Calculated properties

r2SCAN gives Mn at the Σ7 (111) twist grain boundary in fcc Cu (one solute atom per 1.16 nm²) (remark: not checked against measurements) a free surface segregation energy E_seg (bulk Cu substitutional reference, most stable site on either fracture surface, exothermic negative) of -0.13 eV.